Calculated properties

## ZrGe2O6 in P-31m, No. 162, (11-20) face, 9.8 Å thin film
HSE06 hybrid DFT results
surface energy: 1.26 J/m²

## titanium vanadium oxide TiVO4 in P21/m, No. 11, (010) face, 3.7 Å thin film
r2SCAN meta-GGA results
surface energy: 0.41 J/m²

## Pb2OF2 in P42/nmc, No. 137, (100) face, 12.3 Å thin film
r2SCAN meta-GGA results
surface energy: 0.35 J/m²

## MgCdZn2O4 in I-4m2, (100) surface, 8.8 Å film
DFT (PBEsol) results
surface energy: 0.64 J/m²

## BaCdOPo in P63mc, No. 186, (11-20) face, 8.9 Å thin film
r²SCAN+D4 results
remark: doubtful: it includes the strain energy of another functional's geometry
surface energy: 0.36 J/m²

## monoclinic GeO2 in P21/c, No. 14, (001) face, 4.4 Å thin film
rigid-ion Morse (force field) results
surface energy: 2.18 J/m²

## IrCu3 in P4/nmm, (100) surface, 5.4 Å film
DFT (PBEsol) results
surface energy: 2.21 J/m²

## SrSnS3 in R-3, (11-20) surface, 13.6 Å film
DFT (PBEsol) results
surface energy: 0.34 J/m²

## RhNi5Cu6 intermetallic in P2/m, No. 10, (001) face, 18.4 Å thin film
DFT (PBEsol) results
surface energy: 1.99 J/m²

## TiMoC in I41md, (110) surface, 4.5 Å film
BEEF-vdW results
remark: doubtful: it includes the strain energy of another functional's geometry
surface energy: 2.73 J/m²

## LaMn2SiN in Cmcm, (100) surface, 3.8 Å film
HSE06 hybrid DFT results
remark: not the ground state; doubtful: it includes the strain energy of another functional's geometry
surface energy: 1.40 J/m²

## ScAu4 intermetallic in I4/m, No. 87, (001) face, 4.0 Å thin film
HSE03 results
remark: doubtful: it includes the strain energy of another functional's geometry
surface energy: 1.30 J/m²

## SrRhZn intermetallic in P4/nmm, No. 129, (100) face, 9.0 Å thin film
DFT (PBEsol) results
surface energy: 0.94 J/m²

## LiCrGe2O6 in C2/c, No. 15, (001) face, 5.1 Å thin film
PET-OMat-S (machine-learned potential) results
surface energy: 1.17 J/m²

## ordered Sr2.5Ca0.5Zn2 in P4/mmm, No. 123, (110) face, 10.9 Å thin film
r2SCAN meta-GGA results
surface energy: 0.56 J/m²

## In4GaAs4Sb in Imm2, (100) surface, 8.6 Å film
SevenNet-l3i5 (machine-learned potential) results
surface energy: 0.39 J/m²

## Ca2RhIn3 intermetallic in P63/mmc, No. 194, (10-10) face, 5.1 Å thin film
HSE06 hybrid DFT results
remark: doubtful: it includes the strain energy of another functional's geometry
surface energy: 0.79 J/m²

## MoCo8 intermetallic in I4/mmm, No. 139, (001) face, 5.2 Å thin film
DFT (PBEsol) results
surface energy: 3.14 J/m²

## nickel germanide Ni3Ge2 in R-3m, No. 166, (0001) face, 18.3 Å thin film
HISS results
remark: doubtful: it includes the strain energy of another functional's geometry
surface energy: 1.54 J/m²

## TiIn intermetallic in Pmma, No. 51, (110) face, 10.2 Å thin film
HSEsol results
remark: doubtful: it includes the strain energy of another functional's geometry
surface energy: 1.53 J/m²

## CrCo5 intermetallic in C2/m, No. 12, (100) face, 14.7 Å thin film
MACE-MPA-0 (machine-learned potential) results
surface energy: 2.59 J/m²

## LaBS3 in P21/m, (100) surface, 5.0 Å film
DFT (PBEsol) results
surface energy: 0.21 J/m²

## Pt4Cu intermetallic in R-3m, No. 166, (10-11) face, 7.1 Å thin film
r2SCAN meta-GGA results
surface energy: 2.01 J/m²

## U2Co2Sn intermetallic in P4/mbm, No. 127, (100) face, 3.6 Å thin film
optPBE-vdW results
surface energy: 1.72 J/m²

## Sc6CN2 in C2/m, No. 12, (100) face, 6.9 Å thin film
r2SCAN meta-GGA results
surface energy: 1.29 J/m²

## Th2NSbO in I-4m2, No. 119, (100) face, 12.0 Å thin film
DFT (PBEsol) results
surface energy: 1.46 J/m²

## vanadium iron antimonide VFeSb in P63/mmc, No. 194, (11-20) face, 6.5 Å thin film
MACE-MPA-0 (machine-learned potential) results
surface energy: 0.91 J/m²

## Ag2GeSiS4 in Pmn21, No. 31, (110) face, 10.3 Å thin film
PET-OMAD-S (machine-learned potential) results
surface energy: 0.17 J/m²

## MgZrNi2 intermetallic in Fm-3m, No. 225, (110) face, 8.7 Å thin film
BEEF-vdW results
surface energy: 1.54 J/m²

## NbW3 intermetallic in Fm-3m, No. 225, (110) face, 6.7 Å thin film
DFT (PBEsol) results
surface energy: 3.46 J/m²

## CeTi2O6 in P-31m, (11-20) surface, 10.1 Å film
SevenNet-l3i5 (machine-learned potential) results
surface energy: 0.85 J/m²

## NbPt2 intermetallic in I4/mmm, No. 139, (110) face, 9.6 Å thin film
HISS results
remark: doubtful: it includes the strain energy of another functional's geometry
surface energy: 2.04 J/m²